formula	space group	theory	remark	enthalpy of formation [eV/atom]
Sc-Co-Pb compound ScCo2Pb	Fm-3m, No. 225	RPA@PBEsol	doubtful: it includes the strain energy of another functional's geometry	-0.13
MgSe4Te2Zn5	P31m, No. 157	r²SCAN+D3(BJ)	-	-0.82
BeZn3STe3	R3m	HSE06	-	-0.63
HfMnRuRh	F-43m	r2SCAN	-	-0.64
nickel indium antimonide (Ni9In2Sb)	P-3m1, No. 164	PBEsol	-	-0.12
BrClFr2K2O	I4mm, No. 107	r2SCAN	-	-1.72
Mo-Ir-Al compound MoIr2Al	P4/mmm, No. 123	r2SCAN	-	-0.68
AgK2LiO4Th	Cm, No. 8	r²SCAN+D4	-	-2.19
Hf-Cu-Al compound HfCu5Al4	P4/mmm, No. 123	r2SCAN	-	-0.21
Y5AsSb4	I4/mmm	PBEsol	-	-1.25
AgHg2BTe4	I-4	PBEsol	-	0.04
MgLa2Y	P4mm	SCAN	-	-0.05
strontium silver copper selenide (Sr2AgCuSe4)	C2/m, No. 12	PBEsol	-	-0.94
Cu-Ag-Sn compound Cu2AgSn2	P-3m1, No. 164	PET-OMAD-S (machine-learned potential)	-	0.03
Ge4SSeTe2	R3m, No. 160	PET-OMat-S (machine-learned potential)	-	-0.14
Ti-Ru-Ni-Al compound TiRu2NiAl2	Cmmm, No. 65	HSE06	-	-0.91